Simulation summary

formula	system	functional	remark	minimum bond distance r$_{min}$(In–As) [Å]	longest In–As bond [Å]	distance from surface In to the bonded N atom of the adsorbate [Å]
bare, unpassivated (110) InAs	surface In atom (bonded to 3 As, and to N of the adsorbate; 0.3 Å below the adsorbate-free surface's top heavy atom; one of 2 alike) beside the adsorbed product of the step N2H4 → NHNH2* + H* (N2H4 dissociates at a bond to H), coverage 0.64 per nm²	r2SCAN+rVV10	the product may have lower forms	2.58	2.83	2.15